First-principles data

BaLuHgF<sub>7</sub> (I4mm); r2SCAN meta-GGA; V/N: 14.0 Å³ per atom
MnSb<sub>2</sub>Te<sub>4</sub> (R-3m); r²SCAN+rVV10; V/N: 30.5 Å³ per atom
CsCo<sub>2</sub>ClF<sub>5</sub> (Cc); r2SCAN meta-GGA; mass per unit volume: 4.15 g/cm3; formation energy with respect to competing phases: 43 meV/atom; energy of cohesion: 4.00 eV/atom; D(E<sub>F</sub>): 0.36 per eV per atom
LiLuOF2 (Pnma); r2SCAN meta-GGA; V/N: 11.8 Å³ per atom
Ti<sub>2</sub>Nb<sub>4</sub>C (C2/m); r²SCAN+rVV10; net magnetization: 0.00 μ_B/atom
KBe2(BO3)Cl2 (R32); r²SCAN+rVV10; calculated energy band gap: 6.29 eV
Li2CuSb (P63/mmc); r²SCAN+rVV10; V/N: 17.8 Å³ per atom
NaGeBr3 (R-3); vdW-DF-cx; E<sub>form</sub>: -0.96 eV/atom